Relaxed structures from a DFT study of the reaction O-W(NtBu)2(NMe2)* + H2O → O-W(NtBu)(NHtBu)(NMe2)(OH)* (addition across a double bond; following O-H* + W(NtBu)2(NMe2)2 → O-W(NtBu)2(NMe2)* + HNMe2; the grafted W is bonded to one O of the surface) on α-cristobalite SiO2(101) with 4.9 single silanols per nm²

They can include metastable forms, forms that only their symmetry keeps from distorting, and reference structures, such as a clean host or a free molecule. Many lattices were held, and may come from another functional. Learned potentials proposed many of the starting structures, and made any amorphous part.

A slab (10 C, 41 H, 3 N, 65 O, 32 Si and 1 W atoms), relaxed in r2SCAN+rVV10 with the first 40 atoms held:
152
Lattice="12.8567 0 0 -2.0524 12.6918 0 0 0 27.5" pbc="T T F"
H 7.08 2.814 6
H 3.353 5.987 6
H -0.375 9.16 6
H 8.755 12.333 6
H 1.73 0.184 6.474
H 10.859 3.357 6.474
H 7.132 6.53 6.474
H 3.405 9.703 6.474
O 5.86 1.102 7.332
O 2.133 4.275 7.332
O 11.262 7.448 7.332
O 7.535 10.621 7.332
Si 6.589 2.542 7.355
Si 2.862 5.715 7.355
Si -0.866 8.888 7.355
Si 8.264 12.061 7.355
Si 2.254 0.295 7.843
O 9.267 0.518 7.773
Si 11.383 3.467 7.843
O 5.539 3.691 7.773
Si 7.656 6.64 7.843
O 1.812 6.864 7.773
Si 3.929 9.813 7.843
O 10.941 10.037 7.773
O 0 2.816 7.898
O 9.129 5.989 7.898
O 5.402 9.162 7.898
O 1.675 12.335 7.898
Si 5.232 0.017 8.345
O 2.383 1.84 8.29
Si 1.505 3.19 8.345
O 11.512 5.013 8.29
Si 10.634 6.363 8.345
O 7.785 8.186 8.29
Si 6.907 9.536 8.345
O 4.058 11.358 8.29
O 7.806 2.577 8.414
O 4.078 5.75 8.414
O 0.351 8.923 8.414
O 9.481 12.096 8.414
Si 5.381 4.895 8.849
Si 10.776 11.239 8.849
Si 9.102 1.72 8.85
O 10.41 2.669 8.866
O 6.682 5.851 8.863
Si 1.651 8.064 8.852
O 2.953 9.021 8.866
O -0.773 12.187 8.869
O 1.547 3.811 9.833
O 10.691 7.013 9.818
O 6.957 10.184 9.819
O 5.22 0.613 9.852
O 8.861 1.162 10.345
O 1.462 7.468 10.343
O 10.532 10.666 10.342
O 5.213 4.33 10.35
O 9.282 5.285 11.192
O 5.46 8.527 11.185
Si 4.623 0.407 11.344
O 0.143 2.108 11.254
Si 0.921 3.533 11.291
Si 10.034 6.717 11.253
Si 6.277 9.925 11.252
O 1.751 11.698 11.384
O -0.133 4.719 11.623
O 8.983 7.893 11.597
O 5.281 11.137 11.602
O 3.647 1.641 11.711
Si 9.403 1.336 11.859
Si 5.719 4.57 11.87
Si 1.949 7.665 11.874
Si 11.045 10.813 11.865
O 10.875 0.687 11.966
O -0.34 10.178 12.016
O 7.187 3.939 12.105
O 3.432 7.067 12.106
O 5.861 6.144 12.223
O 9.557 2.892 12.278
Si 4.971 7.485 12.33
O 2.049 9.227 12.263
O -1.688 12.373 12.314
O 5.824 0.403 12.425
Si 12.386 1.084 12.352
O 2.073 3.577 12.416
Si 8.738 4.281 12.35
O 11.19 6.737 12.387
O 7.434 9.879 12.386
Si 1.181 10.583 12.412
Si -0.353 5.86 12.747
Si 8.75 9.014 12.74
Si 3.441 2.797 12.845
O 4.667 3.853 12.845
O 0.917 6.858 12.828
O 10.019 10.017 12.838
Si 5.091 12.235 12.785
O 8.4 0.562 12.854
O 12.503 1.762 13.822
O 8.964 5.016 13.795
O 5.166 8.199 13.79
O 1.263 11.13 13.915
H -0.582 12.625 13.879
H 9.868 4.966 14.141
H 6.074 8.218 14.125
O -0.697 5.161 14.183
H 8.653 7.331 14.203
O 8.44 8.275 14.163
H 4.814 10.525 14.161
O 4.949 11.48 14.213
O 3.338 2.219 14.335
H -0.362 4.264 14.311
H 0.32 1.333 14.404
H 2.702 1.457 14.472
H 2.711 8.413 14.749
O 1.67 0.272 14.764
H 9.758 11.119 15.434
H 1.303 7.598 15.457
H 10.6 8.888 15.634
C 2.322 7.94 15.652
W 0.627 11.355 15.727
H 2.942 7.068 15.874
H -0.553 8.589 16.024
N -1.14 10.615 16.02
H 10.695 12.461 16.125
H 4.23 9.866 16.217
C 10.495 11.397 16.197
C -1.417 9.204 16.265
H 5.606 1.15 16.356
N 1.577 10.075 16.448
H 2.746 1.013 16.483
N 3.161 0.16 16.847
C 2.364 8.93 16.823
H 3.723 12.144 16.805
C 3.815 9.352 17.085
C 5.567 0.45 17.195
H 10.063 11.179 17.183
H 4.42 8.464 17.285
H 11.157 9.035 17.314
H 3.946 2.62 17.478
C 4.187 0.499 17.856
H 6.35 0.716 17.912
H 0.745 7.959 17.905
H 3.885 10.02 17.946
C 1.77 8.289 18.082
C 3.896 1.926 18.324
H 2.368 7.419 18.366
H 2.186 11.202 18.702
H 2.903 1.992 18.777
H 1.767 8.994 18.917
C 2.045 12.23 19.035
H 4.634 2.24 19.066
H 1.064 12.302 19.513
H 2.815 12.464 19.775

A slab (10 C, 41 H, 3 N, 65 O, 32 Si and 1 W atoms), relaxed in r2SCAN+rVV10 with the first 40 atoms held:
152
Lattice="12.8567 0 0 -2.0524 12.6918 0 0 0 27.5" pbc="T T F"
H 7.08 2.814 6
H 3.353 5.987 6
H -0.375 9.16 6
H 8.755 12.333 6
H 1.73 0.184 6.474
H 10.859 3.357 6.474
H 7.132 6.53 6.474
H 3.405 9.703 6.474
O 5.86 1.102 7.332
O 2.133 4.275 7.332
O 11.262 7.448 7.332
O 7.535 10.621 7.332
Si 6.589 2.542 7.355
Si 2.862 5.715 7.355
Si -0.866 8.888 7.355
Si 8.264 12.061 7.355
Si 2.254 0.295 7.843
O 9.267 0.518 7.773
Si 11.383 3.467 7.843
O 5.539 3.691 7.773
Si 7.656 6.64 7.843
O 1.812 6.864 7.773
Si 3.929 9.813 7.843
O 10.941 10.037 7.773
O 0 2.816 7.898
O 9.129 5.989 7.898
O 5.402 9.162 7.898
O 1.675 12.335 7.898
Si 5.232 0.017 8.345
O 2.383 1.84 8.29
Si 1.505 3.19 8.345
O 11.512 5.013 8.29
Si 10.634 6.363 8.345
O 7.785 8.186 8.29
Si 6.907 9.536 8.345
O 4.058 11.358 8.29
O 7.806 2.577 8.414
O 4.078 5.75 8.414
O 0.351 8.923 8.414
O 9.481 12.096 8.414
Si 9.111 1.722 8.849
Si 10.773 11.238 8.842
O 10.41 2.681 8.863
Si 5.378 4.892 8.857
O 6.681 5.847 8.866
Si 1.645 8.066 8.853
O 2.956 9.013 8.869
O -0.773 12.185 8.869
O 1.551 3.841 9.818
O 10.685 7.011 9.818
O 6.936 10.139 9.844
O 5.257 0.605 9.855
O 1.4 7.505 10.349
O 10.487 10.654 10.316
O 8.962 1.153 10.35
O 5.191 4.323 10.361
O 0.202 2.064 11.19
O 9.228 5.307 11.174
Si 10.018 6.718 11.249
Si 4.662 0.32 11.333
Si 0.918 3.517 11.259
O 5.502 8.496 11.315
Si 6.311 9.904 11.312
O 1.837 11.587 11.309
O -0.156 4.664 11.633
O 8.989 7.901 11.613
O 3.629 1.514 11.702
O 5.335 11.133 11.667
O -0.318 10.112 11.839
Si 11.077 10.789 11.81
Si 9.472 1.374 11.872
Si 5.685 4.508 11.895
Si 1.911 7.632 11.878
O 3.388 6.999 11.995
O 10.945 0.754 12.111
O 7.17 3.91 12.107
Si 12.508 1.054 12.339
O 9.587 2.942 12.253
Si 8.715 4.295 12.338
O 5.769 6.068 12.315
O -1.617 12.336 12.253
O 2.085 3.549 12.375
O 11.176 6.695 12.379
Si 4.896 7.428 12.374
O 2.019 9.168 12.384
O 7.482 9.87 12.431
Si 1.155 10.549 12.354
O 5.824 0.339 12.456
O 8.427 0.626 12.829
Si 3.394 2.689 12.789
Si -0.379 5.814 12.752
O 0.903 6.796 12.834
Si 8.809 9.013 12.778
O 10.079 10.017 12.823
Si 5.155 12.255 12.837
O 4.672 3.681 12.852
O -0.08 1.749 13.797
O 8.92 5.024 13.788
O 1.046 11.213 13.804
O 4.855 8.066 13.87
H 0.856 1.781 14.061
H 9.827 5.001 14.131
O 2.985 2.083 14.244
O -0.736 5.117 14.184
H 8.633 7.331 14.227
O 8.625 8.298 14.222
H 5.602 8.585 14.185
H -0.417 4.214 14.308
O 5.154 11.631 14.309
H 3.076 9.491 14.475
H 4.37 11.083 14.608
H 3.519 1.384 14.666
H 10.91 11.236 14.918
O 3.138 10.254 15.065
H 6.706 1.196 15.236
H 5.462 2.47 15.251
H -0.896 9.867 15.314
C -1.331 10.79 15.707
W 1.536 11.287 15.692
C 6.096 1.836 15.875
H 0.411 0.646 15.993
N 4.379 0.113 16.076
N -0.301 11.731 16.12
H 6.762 2.488 16.448
H 10.865 10.53 16.545
C 1.17 0.247 16.677
H 1.938 0.997 16.848
C 5.263 0.985 16.838
H 2.494 9.38 16.956
H 3.738 2.509 17.112
N 1.678 9.959 17.133
H 4.734 12.155 17.058
H -0.526 8.405 17.44
H 0.667 0.027 17.629
C 6.182 0.113 17.696
C 4.4 1.889 17.723
H 0.932 7.459 17.771
C 0.276 8.241 18.164
H 6.851 0.744 18.288
H 5.044 2.551 18.308
H 3.794 1.295 18.413
C 1.062 9.535 18.401
H -0.758 10.724 18.38
H 3.539 12.182 18.374
H 2.89 8.516 18.997
C 0.145 10.606 18.977
H 0.658 11.571 19.029
H -0.168 7.879 19.097
C 2.199 9.266 19.394
H 2.763 10.181 19.593
H -0.158 10.32 19.988
H 1.802 8.889 20.341

A slab (10 C, 41 H, 3 N, 65 O, 32 Si and 1 W atoms), relaxed in r2SCAN+rVV10 with the first 40 atoms held:
152
Lattice="12.8567 0 0 -2.0524 12.6918 0 0 0 27.5" pbc="T T F"
H 7.08 2.814 6
H 3.353 5.987 6
H -0.375 9.16 6
H 8.755 12.333 6
H 1.73 0.184 6.474
H 10.859 3.357 6.474
H 7.132 6.53 6.474
H 3.405 9.703 6.474
O 5.86 1.102 7.332
O 2.133 4.275 7.332
O 11.262 7.448 7.332
O 7.535 10.621 7.332
Si 6.589 2.542 7.355
Si 2.862 5.715 7.355
Si -0.866 8.888 7.355
Si 8.264 12.061 7.355
Si 2.254 0.295 7.843
O 9.267 0.518 7.773
Si 11.383 3.467 7.843
O 5.539 3.691 7.773
Si 7.656 6.64 7.843
O 1.812 6.864 7.773
Si 3.929 9.813 7.843
O 10.941 10.037 7.773
O 0 2.816 7.898
O 9.129 5.989 7.898
O 5.402 9.162 7.898
O 1.675 12.335 7.898
Si 5.232 0.017 8.345
O 2.383 1.84 8.29
Si 1.505 3.19 8.345
O 11.512 5.013 8.29
Si 10.634 6.363 8.345
O 7.785 8.186 8.29
Si 6.907 9.536 8.345
O 4.058 11.358 8.29
O 7.806 2.577 8.414
O 4.078 5.75 8.414
O 0.351 8.923 8.414
O 9.481 12.096 8.414
Si 5.38 4.893 8.848
Si 1.65 8.063 8.849
Si 10.78 11.239 8.849
Si 9.103 1.721 8.851
O 10.41 2.67 8.866
O 6.68 5.852 8.863
O 2.952 9.021 8.867
O -0.773 12.192 8.869
O 5.213 0.633 9.839
O 1.547 3.818 9.829
O 10.689 7.016 9.817
O 6.928 10.175 9.83
O 8.877 1.162 10.349
O 5.214 4.302 10.338
O 1.451 7.454 10.331
O 10.573 10.66 10.346
O 9.269 5.302 11.191
Si 4.615 0.432 11.327
O 0.15 2.125 11.261
Si 0.923 3.552 11.289
Si 10.029 6.73 11.253
O 5.447 8.555 11.258
Si 6.274 9.945 11.287
O 1.774 11.706 11.384
O -0.136 4.733 11.618
O 8.987 7.913 11.597
O 3.618 1.648 11.694
O 5.299 11.174 11.653
Si 9.427 1.351 11.86
Si 5.723 4.557 11.854
Si 1.958 7.648 11.855
Si 11.077 10.822 11.871
O 10.897 0.7 11.982
O 7.19 3.922 12.095
O 3.428 7.02 12.073
O -0.306 10.203 12.078
O 5.87 6.134 12.17
O 2.08 9.214 12.22
O 9.578 2.91 12.264
Si 8.736 4.286 12.343
Si 4.958 7.455 12.347
O -1.659 12.385 12.301
O 5.827 0.466 12.391
Si 12.412 1.091 12.357
O 2.074 3.605 12.415
O 11.183 6.745 12.387
O 7.45 9.895 12.401
Si 1.237 10.578 12.415
Si -0.356 5.873 12.744
Si 8.769 9.03 12.747
Si 3.434 2.805 12.834
O 4.671 3.846 12.837
O 0.913 6.872 12.821
O 10.039 10.035 12.835
Si 5.086 12.307 12.799
O 8.429 0.585 12.868
O 12.552 1.749 13.836
O 8.95 5.014 13.793
O 5.084 8.053 13.852
O 1.424 11.098 13.925
H -0.546 12.562 13.868
H 9.854 4.972 14.141
O -0.693 5.177 14.182
H 8.64 7.341 14.198
H 5.959 8.326 14.153
O 8.509 8.299 14.181
O 3.325 2.213 14.319
H -0.331 4.293 14.324
O 4.887 11.656 14.272
H 0.365 1.307 14.407
H 2.728 1.421 14.448
H 4.008 11.294 14.434
H 2.627 8.258 14.707
O 1.742 0.188 14.752
H 9.877 11.042 15.332
H 1.199 7.537 15.476
C 2.242 7.818 15.627
H 10.704 8.804 15.644
W 0.716 11.295 15.729
H 2.818 6.911 15.832
N -1.048 10.541 16.013
H -0.463 8.515 16.096
H 4.288 9.643 16.076
C 10.572 11.314 16.136
H 10.765 12.381 16.092
C -1.332 9.137 16.291
N 1.659 10 16.438
H 2.747 0.931 16.482
H 5.535 1.458 16.705
N 3.224 0.108 16.846
C 2.403 8.813 16.784
C 3.893 9.131 16.956
H 4.443 8.193 17.069
H 10.093 11.074 17.094
H 4.227 2.546 17.172
H 11.208 9.002 17.334
C 4.875 1.74 17.529
H 3.609 11.844 17.644
H 4.073 9.745 17.838
C 4.05 0.535 17.99
H 0.788 7.958 17.973
C 1.841 8.224 18.084
H 2.4 7.322 18.346
H 5.483 2.123 18.353
C 2.92 12.116 18.446
H 2.354 11.228 18.736
H 2.429 1.74 18.794
H 1.935 8.938 18.906
C 3.105 0.945 19.124
H 3.505 12.452 19.305
H 2.501 0.093 19.447
H 3.674 1.318 19.98

A slab (10 C, 41 H, 3 N, 65 O, 32 Si and 1 W atoms), relaxed in r2SCAN+rVV10 with the first 40 atoms held:
152
Lattice="12.8567 0 0 -2.0524 12.6918 0 0 0 27.5" pbc="T T F"
H 7.08 2.814 6
H 3.353 5.987 6
H -0.375 9.16 6
H 8.755 12.333 6
H 1.73 0.184 6.474
H 10.859 3.357 6.474
H 7.132 6.53 6.474
H 3.405 9.703 6.474
O 5.86 1.102 7.332
O 2.133 4.275 7.332
O 11.262 7.448 7.332
O 7.535 10.621 7.332
Si 6.589 2.542 7.355
Si 2.862 5.715 7.355
Si -0.866 8.888 7.355
Si 8.264 12.061 7.355
Si 2.254 0.294 7.843
O 9.266 0.518 7.774
Si 11.383 3.467 7.843
O 5.539 3.691 7.774
Si 7.656 6.64 7.843
O 1.812 6.864 7.774
Si 3.929 9.813 7.843
O 10.942 10.037 7.774
O 0 2.816 7.898
O 9.129 5.989 7.898
O 5.402 9.162 7.898
O 1.675 12.335 7.898
Si 5.232 0.017 8.345
O 2.383 1.84 8.29
Si 1.505 3.19 8.345
O 11.512 5.013 8.29
Si 10.634 6.363 8.345
O 7.785 8.186 8.29
Si 6.907 9.536 8.345
O 4.058 11.358 8.29
O 7.806 2.577 8.414
O 4.078 5.75 8.414
O 0.351 8.923 8.414
O 9.48 12.096 8.414
Si 5.381 4.893 8.848
Si 1.651 8.063 8.849
Si 10.779 11.24 8.849
Si 9.102 1.72 8.851
O 10.411 2.67 8.867
O 6.68 5.852 8.864
O 2.952 9.022 8.868
O -0.773 12.191 8.87
O 5.217 0.639 9.837
O 1.547 3.816 9.832
O 10.691 7.017 9.817
O 6.931 10.178 9.828
O 8.875 1.163 10.35
O 5.214 4.3 10.337
O 1.459 7.454 10.333
O 10.567 10.664 10.346
O 9.27 5.303 11.192
Si 4.613 0.435 11.322
O 0.145 2.129 11.266
Si 0.923 3.553 11.293
Si 10.029 6.731 11.252
O 5.446 8.559 11.253
Si 6.274 9.949 11.282
O 1.766 11.711 11.363
O -0.129 4.741 11.625
O 8.986 7.915 11.592
O 5.3 11.179 11.644
O 3.619 1.651 11.695
Si 9.424 1.351 11.861
Si 5.724 4.558 11.852
Si 1.962 7.657 11.857
Si 11.073 10.824 11.871
O 10.892 0.698 11.983
O 7.191 3.924 12.098
O 3.431 7.032 12.091
O -0.31 10.203 12.068
O 5.872 6.136 12.163
O 2.08 9.226 12.214
O 9.577 2.911 12.265
Si 8.737 4.287 12.344
Si 4.967 7.461 12.349
O -1.663 12.387 12.304
O 5.82 0.459 12.393
Si 12.406 1.093 12.361
O 2.074 3.601 12.421
O 11.183 6.75 12.387
O 7.449 9.901 12.397
Si 1.232 10.586 12.398
Si -0.353 5.884 12.746
Si 8.765 9.032 12.742
Si 3.437 2.807 12.837
O 4.672 3.85 12.837
O 0.913 6.886 12.823
O 10.037 10.034 12.835
Si 5.084 12.306 12.795
O 8.423 0.589 12.868
O 12.539 1.751 13.839
O 8.951 5.016 13.794
O 5.116 8.057 13.852
O 1.416 11.124 13.903
H -0.547 12.59 13.869
H 9.856 4.977 14.14
H 5.999 8.32 14.14
O -0.691 5.195 14.188
H 8.633 7.34 14.191
O 8.494 8.297 14.172
O 3.339 2.214 14.323
H -0.32 4.317 14.341
O 4.889 11.645 14.263
H 0.353 1.318 14.414
H 3.999 11.317 14.438
H 2.729 1.435 14.46
H 2.704 8.316 14.692
O 1.733 0.208 14.758
H 1.32 7.49 15.44
H 9.809 10.954 15.354
H 10.688 8.779 15.543
C 2.34 7.843 15.604
W 0.688 11.287 15.698
H 2.977 6.979 15.81
H -0.46 8.497 15.923
N -1.075 10.517 15.936
H 10.713 12.339 16.006
H 4.301 9.685 16.108
C 10.541 11.271 16.106
C -1.33 9.099 16.172
N 1.634 9.994 16.404
H 2.806 0.928 16.503
H 5.643 1.142 16.54
C 2.409 8.836 16.771
N 3.207 0.064 16.858
H 3.8 12.122 16.928
C 3.87 9.238 17.007
H 10.119 11.063 17.098
H 4.454 8.346 17.249
H 11.25 8.921 17.221
C 5.585 0.404 17.344
H 3.875 2.504 17.692
H 3.96 9.945 17.834
C 4.174 0.369 17.935
H 0.782 7.904 17.874
C 1.819 8.205 18.038
H 6.321 0.663 18.112
H 2.398 7.317 18.303
C 3.808 1.75 18.482
H 2.239 11.028 18.662
H 2.791 1.749 18.884
H 1.849 8.902 18.879
C 2.018 12.023 19.045
H 4.495 2.035 19.283
H 1.009 12.01 19.466
H 2.728 12.253 19.844
